Compound & Symmetry & Method & MCIA on the germanium (001) substrate for mismatch up to 2% [Å²] & Strain ε at the optimal simple lattice match with Ge(001) [%] \\
\hline
Ca6N3ClF2 & P-3m1 & r²SCAN & 177 & 12.6 \\
LiBaAlF$_6$ & P2$_1$/c & r²SCAN & 193 & 11.5 \\
PbBiVO$_5$ & P$\bar{1}$ & r²SCAN & 161 & 7.8 \\